Simulation summary

Q: What does LAK on r2SCAN geometries give for a Zn atom (bonded to 5 O; 3.97 Å from the defect) at interstitial H (charge -1; as H on metal; nearest metals Ga at 1.6 Å, Ga at 2.6 Å, In at 2.7 Å, Zn at 2.9 Å and Ga at 3.0 Å) in amorphous InGaZnO4 (remark: such values missed their lab check; a learned potential made the glass; usually not the lowest form at this charge)?
A: The ⁶⁷Zn quadrupole coupling C_Q (eQV_zz/h) is -25.4 MHz.

Q: What does rev-vdW-DF2 give for the band of the Si-F stretch of F bonded to Si (the higher in wavenumber of 2 such; one mode per cell) on α-quartz SiO2(0001) with 9.7 F per nm² (computational cell 1.4 nm² in area)?
A: The average length of the stretching bonds is 1.579 angstrom.